Calculated properties

Compound & Case & Functional & Remark & Result \\
\hline
cleavage of the Ge–H bond in the Ge(SiH$_{3}$)$_{2}$F–H cluster model of SiGe by OH⁻ in aqueous solution & 1 M etchant, 3 more waters treated explicitly, associative channel & PBE0-D3(BJ)/SMD//B3LYP-D4 & this method missed its lab check; the change with temperature is unreliable; ωB97M-V's barriers for Ge and SiGe are far above those from measured etch rates & log10(k$_{Eyring}$/s⁻¹) per bond at 80 °C with 1 mol/L etchant -1.5 \\
amorphous indium zinc oxide with an atomic In:Zn ratio of 1:2 & In atom (with a share of the trapped electrons; neighbours O at 2.12, 2.13, 2.25, 2.40 and 2.57 Å; nearest metal Zn at 2.68 Å; 3.93 Å from the defect) at interstitial H (charge -1; as a hydroxyl; nearest metals Zn at 2.4 Å, In at 2.4 Å, In at 2.8 Å, Zn at 3.0 Å and In at 3.0 Å) & LAK on r²SCAN geometries & such values missed their lab check, which had only other elements; a learned potential made the glass; it may ionize in a larger cell; metals trap two of the electrons, and in HSE06 such forms are almost never as stable as charge +1; the sign means little, as η is near 1 & QCC C_Q for In-115 -227 MHz; quadrupolar asymmetry 0.90 \\